{"formula": "a free-standing (111) film of 5 cation layers cut from cubic P-43m ZrO2", "case": "at -3% biaxial strain, bare, held to its symmetry", "xc": "one-shot HSE06 on r2SCAN+rVV10 orbitals and geometries", "remark": "not checked against measurements; keeps its phase only while its symmetry is held; the k-mesh can miss a band edge", "electron affinity from the bulk CBM at the positive polar surface [eV]": 2.21, "bulk-referenced electron affinity (negative polarization face) [eV]": 2.71}
{"formula": "isolated slab with 6 metal-atom layers built from bulk P21/c HfO₂ in the (010) orientation", "case": "NH-for-O exchange at a coverage of 2 per 26 Å² on each surface", "xc": "HSE06 on r2SCAN+rVV10 geometries", "remark": "not checked against measurements; sensitive to the arrangement of H; the k-mesh can miss a band edge", "depth of the bulk conduction band minimum below the mean vacuum level of the two faces [eV]": 0.78}
{"formula": "vacuum-separated Hf₀.₅Zr₀.₅O₂ (111) slab containing 3 cation planes and constructed from the non-centrosymmetric orthorhombic structure (space group Pca2_1)", "case": "polar axis c, Hf and Zr in alternate planes, in-plane lattice relaxed, with areas as cut, bare", "xc": "r2SCAN+rVV10", "remark": "not checked against measurements; the k-mesh can miss a band edge", "electron affinity from the bulk CBM at the positive polar surface [eV]": 2.13, "bulk-referenced electron affinity (negative polarization face) [eV]": 3.33}